DFT results

With HSE06, we obtain for the (10-10) face of CoTi5 [P63/mmc] (14.1 Å slab) a DOS near E_F (about ±0.2 eV) of 0.838 states/eV per atom.
Calculations on the (010) surface of Pt3Cu2In [Cmmm] (6.0 Å film) with HSE06 yield a DOS near E_F (about ±0.2 eV) of 0.385 states/eV per atom.
With HSE06, we obtain for the (001) face of Ru12W [Im-3] (7.1 Å slab) a DOS near E_F (about ±0.2 eV) of 0.890 states/eV per atom.
With MVS, we obtain for a (100) surface slab of Au8Pd2Y (with a thickness of about 7 Å, orientation given in the ordered crystal's own axes) (remark: doubtful) a DOS near E_F (about ±0.2 eV) of 0.386 states/eV per atom.
With r²SCAN, we obtain for the (100) face of Al2ZnY8 [C2/m] (8.8 Å slab) a DOS near E_F (about ±0.2 eV) of 0.981 states/eV per atom.
Calculations on a (001) surface slab of InRh2Ta2 (about 8 Å thick, orientation given in the ordered crystal's axes, with molybdenum in place of the outermost tantalum) with rVV10 yield a DOS near E_F (about ±0.2 eV) of 1.552 states/eV per atom.
With r²SCAN, we obtain for the (10-10) face of Al3FeTi2 [P63/mmc] (8.7 Å slab) a DOS near E_F (about ±0.2 eV) of 0.692 states/eV per atom, a spin polarisation near the Fermi level of -6.02 % and a maximum atom-resolved spin moment of 1.761 Bohr magnetons.
With HISS, we obtain for the (110) face of MoTa3N4 [P2/m] (5.0 Å slab) a DOS near E_F (about ±0.2 eV) of 0.307 states/eV per atom.
Calculations on the (10-10) face of Ni3Co8Fe [P-31m] (3.7 Å slab) with r²SCAN yield a DOS near E_F (about ±0.2 eV) of 0.844 states/eV per atom, a spin polarisation near the Fermi level of -70.10 % and a maximum atom-resolved spin moment of 2.932 Bohr magnetons.
Calculations on a (110) film of LaYInGa (about 8 Å thick) with r²SCAN yield a DOS near E_F (about ±0.2 eV) of 1.092 states/eV per atom.
With GGA-PBEsol, we obtain for the (11-20) face of GaTa4GeC2 [P-6m2] (4.7 Å slab) (remark: doubtful) a DOS near E_F (about ±0.2 eV) of 0.394 states/eV per atom.
With r²SCAN, we obtain for the (100) face of AgIrMoW [Pmma] (8.9 Å slab) a DOS near E_F (about ±0.2 eV) of 0.778 states/eV per atom.